Computed values

formula & theory & remark & calculated dielectric film band gap (E$_g$) [eV] \\
\hline
amorphous Ti0.8Al0.2O1.9 on monolayer MoSe2 & dielectric-dependent PBE0 & a learned potential made the glass; this method failed its lab check & 4.718 \\
4H-SiC/La$_{0.8}$Hf$_{0.2}$O$_{1.37}$N$_{0.15}$ interface & dielectric-dependent PBE0 & a learned potential made the glass & 4.078 \\